DFT results

Formula	Symmetry	Functional	Remark	Result
CaZrP2	R-3m, No. 166	r2SCAN	-	reflectivity (450 nm) 26 %; reflectivity (550 nm) 43 %; reflectivity (633 nm) 45 %; reflectivity (650 nm) 45 %
Sc3RhGaAl2Sn2	Amm2, No. 38	r2SCAN	-	formation energy per atom -0.7 eV per atom
DyCrTeO6	P-31c	r²SCAN+U shifted to the HSE06 gap	-	index of refraction at 589 nm for light polarized perpendicular to the c-axis 2.00; refractive index at 589 nm for light polarized along c 1.91
CsTl3Te2	Immm, No. 71	r²SCAN+rVV10	-	avg. Bader charge (Cs) 0.75 e; avg. Bader charge (Tl) 0.33 e; avg. Bader charge (Te) -0.87 e
ThZn4Ga3	P4/mmm, No. 123	r2SCAN	-	computed bandgap energy 0.0 eV
Zn3MnO4	Pmn21, No. 31	r²SCAN+U	-	volume per atom 12 Å³ per atom
C12H14O10	P-1, No. 2	r²SCAN+rVV10 shifted to the HSE06 gap	-	refractive index n (λ → ∞) 1.70; optical permittivity ε_opt 2.88; real part of the complex refractive index at 589 nm 1.74; optical birefringence (λ → ∞) 0.253; 589 nm birefringence 0.294; Abbe's number 22
AlB2-type CrB2	-	r2SCAN	-	number of electrons in occupied 3d states per Cr atom 5.0; occupied Cr 3d band centre relative to EF -3.00 eV; number of electrons in occupied 2p states per B atom 2.6; occupied B 2p band centre relative to EF -6.06 eV
Hf3Fe2In	P4/mmm, No. 123	r2SCAN	-	volume scaling exponent of the magnetic moment 2.13; bulk modulus 120 GPa
Ba2IrInN	P4/mmm, No. 123	r²SCAN+rVV10	-	small-sphere absorption in water over the 400–700 nm range 28 μm²/μm³; small-sphere absorption in water over the 700–1350 nm range 6.9 μm²/μm³
Ir2O5	C2/c, No. 15	r2SCAN	-	Ir-projected spin moment magnitude from a calculation with spin-orbit coupling 0.16 μ_B
Y4SnCSb	Cmcm, No. 63	r2SCAN	-	B0 72 GPa
YVO3	Imma	r²SCAN+U	-	effective mass of electrons along the crystallographic a axis 2.4 m_e; electron effective mass along the b axis 5.8 m_e; me*[001] 8.1 m_e
BaPd5Sb2	Immm, No. 71	r2SCAN	-	spectral extent of optical hyperbolicity 0.00 eV; average interband dielectric loss factor ε″ over the 800–2500 nm band 28
K3NpO4(O2)	P21/c, No. 14	r2SCAN	-	formation energy per atom -2.1 eV per atom
BeN6O14	Fdd2, No. 43	r²SCAN+rVV10	-	EFG Vzz (Be) -0.21 ×10²¹ V/m²; asymmetry parameter of the electric field gradient at Be 0.66; unsigned quadrupole coupling constant (QCC) of Be 0.266 MHz; frequency of the uppermost Be NQR line 0.142 MHz
Y2Fe2Ir3B4	Fmmm, No. 69	r2SCAN	metallic, and in good metals electrons carry most of the heat	bulk/shear modulus ratio 2.63; speed of sound (longitudinal) 5.40 km s⁻¹; shear wave velocity 2.71 km s⁻¹; average elastic wave velocity vm 3.04 km s⁻¹; θ_Debye 381 K; minimum phonon thermal conductivity 1.1 W m⁻¹ K⁻¹
CrRh6Ir2	C2/m	r2SCAN	-	partial DOS of Cr 3d states at EF per eV and Cr atom 0.77; partial DOS of Rh 4d states at EF per eV and Rh atom 1.07; partial DOS of Ir 5d states at EF per eV and Ir atom 0.97
BaZnGe	P-6m2, No. 187	r2SCAN	-	mean Bader basin volume V_Bader of Ba 28.9 Å^3; mean Bader basin volume V_Bader of Zn 21.7 Å^3; mean Bader basin volume V_Bader of Ge 31.8 Å^3
LiVRhGa	F-43m	r2SCAN	-	E(VB) − E(VB−1) 1.96 eV
MgZnSeS	R3m, No. 160	GW (G0W0@r²SCAN)	-	computed minimum direct band gap 3.61 eV; Z factor at the valence band edge 0.79; QP renormalization factor Z_CBM 0.81; computed band gap including spin-orbit coupling 3.50 eV; computed min. direct gap (incl. SOC) 3.50 eV
Y2MgHf	P4/mmm, No. 123	r2SCAN	-	unscreened Drude plasma energy 2.16 eV; smallest principal value of unscreened ħω_p 1.69 eV; lowest plasmon energy 12.60 eV; plasmonic quality factor −ε1/ε2 at 633 nm 0.13; solar absorptivity of the opaque material 40 %; visible light transmittance of a 10 nm film 26 %
KYGeCl6	P-31c	r²SCAN+rVV10	-	CBM effective mass 6.30 m_e
LaAcNb2O8	I-4, No. 82	r²SCAN shifted to the HSE06 gap	-	refractive index n (λ → ∞) 2.03; optical permittivity ε_opt 4.12; real part of the complex refractive index at 589 nm 2.07; optical birefringence (λ → ∞) 0.053; 589 nm birefringence 0.057; Abbe's number 39